## Ru growth on Ru(0001) by thermal ALD, half-cycle A: Ru(chd)(CO)$_3$, half-cycle B: CH$_3$CH$_2$OH, doses: 10 Pa for 2 s then 100 Pa for 10 s, with 5 s purges, chd: 1,3-cyclohexadiene
a mean-field microkinetic model on RPBE//rev-vdW-DF2 (worse than guessing on published processes) results
remark: this model missed its lab check; the model has no sink for the precursor's carbon, so any that stays limits growth; unlimited, CVD-like growth from an endless supply of gas, with solid C favoured
net growth per cycle (GPC) of Ru at 200 °C: 150 atoms/nm²
net growth per cycle (GPC) of Ru at 300 °C: 2800 atoms/nm²